DFT results

We ran r²SCAN on Hf3FeN (Cmcm) and found that its magnetic moment is 0.00 μB/atom.
When PdSnS (P213) is calculated with r²SCAN, the magnetic moment is 0.00 μB/atom.